Simulation summary

Crystal  Space group  Functional  V/N [Å3/atom]
ScPS4 (scandium thiophosphate)  P-1  r2SCAN+D3(BJ)  21.8
V2MoN  C2/m  r2SCAN+SOC  11.8